Computed values

isolated neutral F–Pb atom pair, lowest electronic state found, relative to the separated-atom limit | scalar-relativistic PBE0 (remark: not checked against measurements) | interatomic potential at 0.6 Å: 644.1 eV | interatomic potential at 0.7 Å: 376.2 eV | interatomic potential at 0.8 Å: 228.3 eV
isolated neutral Mg–Rb atom pair, lowest electronic state found, relative to the separated-atom limit | scalar-relativistic ωB97M-V (remark: not checked against measurements) | interatomic potential at 1.1 Å: 67.85 eV | interatomic potential at 1.2 Å: 48.70 eV | interatomic potential at 1.3 Å: 34.97 eV | interatomic potential at 1.4 Å: 25.22 eV | interatomic potential at 1.5 Å: 18.38 eV | interatomic potential at 1.6 Å: 13.62 eV
isolated neutral Be–O atom pair, lowest electronic state found, relative to the separated-atom limit | scalar-relativistic Hartree-Fock (remark: not checked against measurements) | interatomic potential at 0.25 Å: 517.3 eV | interatomic potential at 0.3 Å: 343.3 eV | interatomic potential at 0.35 Å: 238.6 eV | interatomic potential at 0.4 Å: 173.2 eV | interatomic potential at 0.45 Å: 130.7 eV | interatomic potential at 0.5 Å: 102.1 eV
isolated neutral N–Os atom pair, lowest electronic state found, relative to the separated-atom limit | scalar-relativistic PBE0 (remark: not checked against measurements; lacks spin-orbit coupling, which matters here) | interatomic potential at 0.8 Å: 132.6 eV | interatomic potential at 0.9 Å: 72.36 eV | interatomic potential at 1 Å: 38.17 eV | interatomic potential at 1.1 Å: 18.35 eV | interatomic potential at 1.2 Å: 6.773 eV | interatomic potential at 1.3 Å: 0.183 eV
isolated neutral Ne–Sc atom pair, lowest electronic state found, relative to the separated-atom limit | scalar-relativistic PBE0 (remark: not checked against measurements) | interatomic potential at 0.4 Å: 965.4 eV | interatomic potential at 0.45 Å: 710.9 eV | interatomic potential at 0.5 Å: 518.3 eV | interatomic potential at 0.6 Å: 284.0 eV | interatomic potential at 0.7 Å: 166.5 eV | interatomic potential at 0.8 Å: 104.7 eV
isolated neutral Ga–Br atom pair, lowest electronic state found, relative to the separated-atom limit | scalar-relativistic MP2 (remark: not checked against measurements) | interatomic potential at 0.35 Å: 4752.1 eV | interatomic potential at 0.4 Å: 3305.9 eV | interatomic potential at 0.45 Å: 2375.8 eV | interatomic potential at 0.5 Å: 1729.6 eV | interatomic potential at 0.6 Å: 977.8 eV | interatomic potential at 0.7 Å: 556.7 eV
an isolated pair of neutral S and Se atoms, lowest electronic state found, relative to the separate atoms | scalar-relativistic ωB97M-V (remark: not checked against measurements) | interatomic potential at 1.8 Å: -2.900 eV | interatomic potential at 2 Å: -3.882 eV
isolated neutral Fe–Bi atom pair, lowest electronic state found, relative to the separated-atom limit | scalar-relativistic r2SCAN (remark: not checked against measurements) | interatomic potential at 0.8 Å: 487.7 eV | interatomic potential at 0.9 Å: 305.0 eV
isolated neutral Na–Hf atom pair, lowest electronic state found, relative to the separated-atom limit | scalar-relativistic Hartree-Fock (remark: not checked against measurements; lacks spin-orbit coupling, which matters here) | interatomic potential at 0.9 Å: 141.7 eV | interatomic potential at 1 Å: 94.53 eV | interatomic potential at 1.1 Å: 64.19 eV | interatomic potential at 1.2 Å: 44.04 eV | interatomic potential at 1.3 Å: 30.49 eV | interatomic potential at 1.4 Å: 21.23 eV
isolated neutral Sc–Ti atom pair, lowest electronic state found, relative to the separated-atom limit | scalar-relativistic CCSD(T) (remark: not checked against measurements) | interatomic potential at 0.7 Å: 308.0 eV | interatomic potential at 0.8 Å: 180.3 eV | interatomic potential at 0.9 Å: 114.1 eV | interatomic potential at 1 Å: 73.57 eV | interatomic potential at 1.1 Å: 47.23 eV | interatomic potential at 1.2 Å: 30.19 eV
an isolated pair of neutral N and Y atoms, lowest electronic state found, relative to the separate atoms | scalar-relativistic MP2 (remark: not checked against measurements) | interatomic potential at 1 Å: 37.76 eV | interatomic potential at 1.1 Å: 20.20 eV | interatomic potential at 1.2 Å: 9.791 eV | interatomic potential at 1.3 Å: 3.521 eV | interatomic potential at 1.4 Å: -0.313 eV | interatomic potential at 1.5 Å: -2.640 eV
isolated neutral B–P atom pair, lowest electronic state found, relative to the separated-atom limit | scalar-relativistic MP2 (remark: not checked against measurements; less sure, as one determinant describes the pair poorly) | interatomic potential at 0.15 Å: 3018.1 eV
isolated neutral Tl–Bi atom pair, lowest electronic state found, relative to the separated-atom limit | scalar-relativistic CCSD(T) (remark: not checked against measurements) | interatomic potential at 1 Å: 445.6 eV | interatomic potential at 1.1 Å: 284.9 eV
isolated neutral Ca–Os atom pair, lowest electronic state found, relative to the separated-atom limit | scalar-relativistic Hartree-Fock (remark: not checked against measurements) | interatomic potential at 0.3 Å: 8656.4 eV | interatomic potential at 0.35 Å: 5795.8 eV | interatomic potential at 0.4 Å: 3986.0 eV | interatomic potential at 0.45 Å: 2798.9 eV | interatomic potential at 0.5 Å: 2015.6 eV | interatomic potential at 0.6 Å: 1118.2 eV
isolated neutral Sb–Pb atom pair, lowest electronic state found, relative to the separated-atom limit | scalar-relativistic LDA (remark: not checked against measurements; lacks spin-orbit coupling, which matters here) | interatomic potential at 2 Å: 1.434 eV | interatomic potential at 2.2 Å: -1.723 eV | interatomic potential at 2.4 Å: -2.875 eV
isolated neutral Cr–La atom pair, lowest electronic state found, relative to the separated-atom limit | scalar-relativistic CCSD(T) (remark: not checked against measurements; less sure, as one determinant describes the pair poorly) | interatomic potential at 1.6 Å: 7.688 eV
an isolated pair of neutral Ne and Ti atoms, lowest electronic state found, relative to the separate atoms | scalar-relativistic LDA (remark: not checked against measurements) | interatomic potential at 1.5 Å: 4.264 eV | interatomic potential at 1.6 Å: 2.574 eV | interatomic potential at 1.8 Å: 0.927 eV | interatomic potential at 2 Å: 0.320 eV | interatomic potential at 2.2 Å: 0.073 eV | interatomic potential at 2.4 Å: -0.008 eV
isolated neutral Cl–Ge atom pair, lowest electronic state found, relative to the separated-atom limit | scalar-relativistic Hartree-Fock (remark: not checked against measurements) | interatomic potential at 1.1 Å: 60.02 eV | interatomic potential at 1.2 Å: 38.97 eV | interatomic potential at 1.3 Å: 24.44 eV | interatomic potential at 1.4 Å: 14.58 eV | interatomic potential at 1.5 Å: 8.005 eV | interatomic potential at 1.6 Å: 3.702 eV
isolated neutral S–Cs atom pair, lowest electronic state found, relative to the separated-atom limit | scalar-relativistic LDA (remark: not checked against measurements) | interatomic potential at 2 Å: 0.350 eV | interatomic potential at 2.2 Å: -1.775 eV | interatomic potential at 2.4 Å: -2.759 eV
isolated neutral C–La atom pair, lowest electronic state found, relative to the separated-atom limit | scalar-relativistic PBE0 (remark: not checked against measurements) | interatomic potential at 1.6 Å: -3.198 eV
isolated neutral Si–Xe atom pair, lowest electronic state found, relative to the separated-atom limit | scalar-relativistic MP2 (remark: not checked against measurements) | interatomic potential at 2.8 Å: 0.019 eV
isolated neutral Ga–Pd atom pair, lowest electronic state found, relative to the separated-atom limit | scalar-relativistic ωB97M-V (remark: not checked against measurements) | interatomic potential at 0.7 Å: 644.6 eV | interatomic potential at 0.8 Å: 392.1 eV | interatomic potential at 0.9 Å: 246.1 eV | interatomic potential at 1 Å: 156.4 eV | interatomic potential at 1.1 Å: 99.11 eV | interatomic potential at 1.2 Å: 61.29 eV
isolated neutral La–Lu atom pair, lowest electronic state found, relative to the separated-atom limit | scalar-relativistic r2SCAN (remark: not checked against measurements; r2SCAN's free La atom has a configuration that isn't the lowest in CCSD(T)) | interatomic potential at 1.8 Å: 9.140 eV | interatomic potential at 2 Å: 3.071 eV | interatomic potential at 2.2 Å: 0.183 eV | interatomic potential at 2.4 Å: -1.064 eV | interatomic potential at 2.6 Å: -1.657 eV
an isolated pair of neutral H and Nb atoms, lowest electronic state found, relative to the separate atoms | scalar-relativistic MP2 (remark: not checked against measurements) | interatomic potential at 0.05 Å: 7832.9 eV | interatomic potential at 0.07 Å: 4904.6 eV | interatomic potential at 0.1 Å: 2874.2 eV | interatomic potential at 0.125 Å: 1996.6 eV | interatomic potential at 0.15 Å: 1449.4 eV | interatomic potential at 0.2 Å: 841.7 eV
isolated neutral Na–In atom pair, lowest electronic state found, relative to the separated-atom limit | scalar-relativistic ωB97M-V (remark: not checked against measurements) | interatomic potential at 1.8 Å: 4.504 eV | interatomic potential at 2 Å: 2.318 eV | interatomic potential at 2.2 Å: 0.976 eV | interatomic potential at 2.4 Å: 0.223 eV | interatomic potential at 2.6 Å: -0.317 eV
isolated neutral As–Mo atom pair, lowest electronic state found, relative to the separated-atom limit | scalar-relativistic ωB97M-V (remark: not checked against measurements) | interatomic potential at 1.3 Å: 43.46 eV | interatomic potential at 1.4 Å: 27.07 eV | interatomic potential at 1.5 Å: 16.14 eV | interatomic potential at 1.6 Å: 8.974 eV | interatomic potential at 1.8 Å: 1.350 eV | interatomic potential at 2 Å: -1.454 eV
an isolated pair of neutral Be and Ar atoms, lowest electronic state found, relative to the separate atoms | scalar-relativistic ωB97M-V (remark: not checked against measurements) | interatomic potential at 1.3 Å: 8.688 eV | interatomic potential at 1.4 Å: 6.040 eV | interatomic potential at 1.5 Å: 4.345 eV | interatomic potential at 1.6 Å: 3.241 eV | interatomic potential at 1.8 Å: 1.978 eV | interatomic potential at 2 Å: 1.289 eV
isolated neutral I–Au atom pair, lowest electronic state found, relative to the separated-atom limit | scalar-relativistic CCSD(T) (remark: not checked against measurements) | interatomic potential at 1 Å: 353.0 eV | interatomic potential at 1.1 Å: 224.1 eV | interatomic potential at 1.2 Å: 142.6 eV | interatomic potential at 1.3 Å: 90.90 eV | interatomic potential at 1.4 Å: 57.89 eV | interatomic potential at 1.5 Å: 36.56 eV
isolated neutral Ar–Cu atom pair, lowest electronic state found, relative to the separated-atom limit | scalar-relativistic r2SCAN (remark: not checked against measurements) | interatomic potential at 0.2 Å: 9822.8 eV | interatomic potential at 0.25 Å: 6099.3 eV | interatomic potential at 0.3 Å: 3926.6 eV | interatomic potential at 0.35 Å: 2636.3 eV | interatomic potential at 0.4 Å: 1849.0 eV | interatomic potential at 0.45 Å: 1348.0 eV
isolated neutral Zn–Pd atom pair, lowest electronic state found, relative to the separated-atom limit | scalar-relativistic Hartree-Fock (remark: not checked against measurements) | interatomic potential at 0.3 Å: 8669.1 eV | interatomic potential at 0.35 Å: 5814.3 eV | interatomic potential at 0.4 Å: 4036.0 eV | interatomic potential at 0.45 Å: 2911.0 eV | interatomic potential at 0.5 Å: 2106.5 eV | interatomic potential at 0.6 Å: 1097.6 eV
isolated neutral Cl–W atom pair, lowest electronic state found, relative to the separated-atom limit | scalar-relativistic PBE0 (remark: not checked against measurements) | interatomic potential at 0.7 Å: 554.8 eV | interatomic potential at 0.8 Å: 339.0 eV | interatomic potential at 0.9 Å: 209.2 eV
isolated neutral He–In atom pair, lowest electronic state found, relative to the separated-atom limit | scalar-relativistic Hartree-Fock (remark: not checked against measurements) | interatomic potential at 0.07 Å: 11401.4 eV | interatomic potential at 0.1 Å: 6611.5 eV | interatomic potential at 0.125 Å: 4561.9 eV | interatomic potential at 0.15 Å: 3318.4 eV | interatomic potential at 0.2 Å: 1970.9 eV | interatomic potential at 0.25 Å: 1281.2 eV